{"compound": "WSe3", "space_group": "P21/c", "method": "PET-MAD-S 1.6 (machine-learned potential)", "remark": "doubtful", "bulk modulus B0 [GPa]": 65}
{"compound": "Cs2PoBr2Cl4", "space_group": "I4/mmm", "method": "PBEsol", "bulk modulus B0 [GPa]": 11}
{"compound": "orthorhombic Al3NP2", "space_group": "C222, no. 21", "method": "PBEsol", "bulk modulus B0 [GPa]": 112}
{"compound": "orthorhombic K2Li4PSb", "space_group": "Pmm2, no. 25", "method": "PBEsol", "bulk modulus B0 [GPa]": 20}
{"compound": "monoclinic Ta3AgAu2", "space_group": "C2/m, no. 12", "method": "HSEsol", "bulk modulus B0 [GPa]": 212}
{"compound": "orthorhombic GaVO4", "space_group": "Cmcm, no. 63", "method": "PBEsol", "bulk modulus B0 [GPa]": 104}
{"compound": "RhIn2", "space_group": "Fm-3m", "method": "PET-MAD-S 1.6 (machine-learned potential)", "bulk modulus B0 [GPa]": 102}
{"compound": "tetragonal La3MgN", "space_group": "P4/mmm, no. 123", "method": "PBEsol", "bulk modulus B0 [GPa]": 44}
{"compound": "monoclinic CsK3Au2P2", "space_group": "Pm, no. 6", "method": "PBEsol", "bulk modulus B0 [GPa]": 23}
{"compound": "monoclinic Cs4H4TeSSe2", "space_group": "Cm, no. 8", "method": "r2SCAN", "bulk modulus B0 [GPa]": 9}
{"compound": "orthorhombic LaInZnSn", "space_group": "Pmmm, no. 47", "method": "PET-OMAD-S (machine-learned potential)", "bulk modulus B0 [GPa]": 63}
{"compound": "hexagonal Rb3P", "space_group": "P6_3/mmc, no. 194", "method": "BLYP", "bulk modulus B0 [GPa]": 12}
{"compound": "monoclinic Sc3Hf2ZrNi6", "space_group": "C2/m, no. 12", "method": "PBEsol", "bulk modulus B0 [GPa]": 140}
{"compound": "rhombohedral OsRu3Se8", "space_group": "R-3, no. 148", "method": "r2SCAN", "bulk modulus B0 [GPa]": 155}
{"compound": "YHfRuAg", "space_group": "P4mm", "method": "PBEsol", "bulk modulus B0 [GPa]": 117}
{"compound": "rhombohedral Cd2Au3Si", "space_group": "R-3m, no. 166", "method": "PBEsol", "bulk modulus B0 [GPa]": 121}
{"compound": "hexagonal Mg2NiSi", "space_group": "P6_3/mmc, no. 194", "method": "PBEsol", "bulk modulus B0 [GPa]": 84}
{"compound": "tetragonal Ti4ZrN4", "space_group": "I4/m, no. 87", "method": "PBEsol", "bulk modulus B0 [GPa]": 246}
{"compound": "SrCa2Te3", "space_group": "P-3m1", "method": "PET-OMat-S+D3(BJ) (machine-learned potential)", "bulk modulus B0 [GPa]": 40}
{"compound": "monoclinic InGaBi2S2", "space_group": "Cm, no. 8", "method": "rVV10", "bulk modulus B0 [GPa]": 22}
{"compound": "orthorhombic SrMgSi", "space_group": "Pnma, no. 62", "method": "PBEsol", "bulk modulus B0 [GPa]": 47}
{"compound": "monoclinic MgAuZn", "space_group": "Pm, no. 6", "method": "PBEsol", "bulk modulus B0 [GPa]": 92}
{"compound": "cubic LaNi4Ag", "space_group": "F-43m, no. 216", "method": "PBEsol", "bulk modulus B0 [GPa]": 141}
{"compound": "InAlS2", "space_group": "Cc", "method": "PET-OMAD-S (machine-learned potential)", "bulk modulus B0 [GPa]": 34}
{"compound": "monoclinic Al2SSe2", "space_group": "C2/m, no. 12", "method": "rev-vdW-DF2", "bulk modulus B0 [GPa]": 31}
{"compound": "trigonal RbGaGeBr6", "space_group": "P312, no. 149", "method": "PBEsol", "bulk modulus B0 [GPa]": 14}
{"compound": "monoclinic SrPb2Br5Cl", "space_group": "Cm, no. 8", "method": "PET-OMat-S (machine-learned potential)", "bulk modulus B0 [GPa]": 12}
{"compound": "Li2ScRhO4", "space_group": "P2/m", "method": "SevenNet-l3i5 (machine-learned potential)", "bulk modulus B0 [GPa]": 110}
{"compound": "hexagonal V2CN", "space_group": "P-6m2, no. 187", "method": "HSE06", "bulk modulus B0 [GPa]": 290}
{"compound": "Ta2NbVN4", "space_group": "Pmm2", "method": "PBEsol", "bulk modulus B0 [GPa]": 348}
{"compound": "orthorhombic Co2PtNiAlSi", "space_group": "I2_12_12_1, no. 24", "method": "r2SCAN", "bulk modulus B0 [GPa]": 178}
{"compound": "orthorhombic Ga2AlNP2", "space_group": "Imm2, no. 44", "method": "PET-OMAD-S+D3(BJ) (machine-learned potential)", "bulk modulus B0 [GPa]": 112}